First-principles data

TlAg$_{2}$PbF$_{8}$ (P2/m, monoclinic) by DFT (r2SCAN) → first-neighbor distance r(Ag–F) 2.19 Å, first-neighbor distance r(Tl–F) 2.19 Å, first-neighbor distance r(Pb–F) 2.50 Å
Ni2PtGe4 (R-3m) by DFT (r2SCAN) → first-neighbor distance r(Ni–Ge) 2.38 Å, first-neighbor distance r(Ni–Pt) 2.57 Å